r²SCAN gives Ru2AgZn9 (P4/mmm) an electrons per atom (filled shells, Ru 4d) of 8.1, a band centre from the Fermi level (filled shells, Ru 4d) of -2.11 eV, an electrons per atom (filled shells, Ag 4d) of 9.9, a band centre from the Fermi level (filled shells, Ag 4d) of -5.63 eV, an electrons per atom (filled shells, Zn 3d) of 10 and a band centre from the Fermi level (filled shells, Zn 3d) of -7.73 eV.